First-principles data

Calculations on an O atom (bonded to 4 Zn at 1.88 to 2.02 Å) in amorphous In-Ga-Zn-O (In:Ga:Zn = 1:1:4) (quenched, defect-free, sample ID 6) with HSE06 on r²SCAN geometries (remark: such values missed their lab check; a learned potential made the glass) yield a ¹⁷O quadrupolar coupling constant C_Q of 2.66 MHz.
With r²SCAN on HSE06 geometries, we obtain for F on O's site next to Sc on Hf's site in monoclinic HfO2 (space group P21/c) (charge -1, spin 1/2, on the O site with 3 Hf at a mean 2.08 Å, about C1 symmetry, nucleus: Hf with 7 O at 2.05 to 2.24 Å, 3.39 Å from the atom with the most spin) (remark: hardly checked against measurements for such a metal; the orbital term is left out, and may be large; the isotropic part lacks core polarization) a ¹⁷⁷Hf Fermi contact hyperfine interaction of 14.5 MHz and a dipolar ¹⁷⁷Hf hyperfine coupling constant T (A∥ = a_iso + 2T) of -0.98 MHz.
Calculations on H3PO4 attack on the Hf-O bond of the cluster Hf(OH)3-OTi(OH)3 representing doped or mixed HfO2, aqueous phase (3 extra explicit H2O, [etchant] = 1 M, incoming ligand coordinates to the metal first) with r²SCAN-D4/SMD//B3LYP-D4 (remark: this method missed its lab check; the metal has fewer neighbors than in many solids, so may react far more easily than its film; the metal may hold too few waters; ωB97M-V's barriers on metals are below measured ones; forms with a further bridge, which can be much lower, were left out) yield an effective activation Gibbs energy at 25 °C (maximum rise above the lowest preceding minimum, reactants included) of 68.2 kJ mol⁻¹ and a log10 of the Eyring rate constant per bond (s⁻¹) at 25 °C and 1 M etchant of 0.8.
Calculations on one impact of a neutral 75 eV Ar atom on Br-Si(100)(2×1) with one Si-Br bond on each dimer atom (0° incidence, targeted 0.1 Å from the highest atom, which is Br, passing 0.10 Å from Br 2.1 Å over the top and 0.70 Å from Si level with the top, 0 K slab, z positive into the surface from the host's highest atom) with r²SCAN molecular dynamics (remark: one trajectory, not a mean) yield a potential energy gain after 25 fs of 10.21 eV, a potential energy gain after 33.2 fs of 5.83 eV, a potential energy gain after 42.1 fs of 8.91 eV, a potential energy gain after 83.1 fs of 29.93 eV and a potential energy gain after 544.6 fs of 27.51 eV.